Calculations on Pt2ZrSe6 (P-3m1) with GFN1-xTB (tight binding) (remark: doubtful: it relaxed to a cell whose proportions differ from the given one's by over 8%) yield a density of states within about 0.2 eV of the Fermi energy of 0.392 states/eV per atom.
With DFT (PBE), we obtain for Si3C2 (Imm2) a density of states within about 0.2 eV of the Fermi energy of 0.138 states/eV per atom.
Calculations on Sr2RuSnO6 (C2/m) (-1% uniaxial strain along [100]) with DFT (PBEsol) yield a density of states within about 0.2 eV of the Fermi energy of 0.485 states/eV per atom, a spin polarization P close to the Fermi level of -99.13 %, a maximum spin magnetic moment on a single atom of 1.370 Bohr magnetons, a strain energy of 0.745 meV per atom and an axial stress under uniaxial loading (tensile positive) of -1.802 GPa.
With DFT (PBEsol), we obtain for B1 AgF (remark: doubtful) a density of states within about 0.2 eV of the Fermi energy of 0.187 states/eV per atom.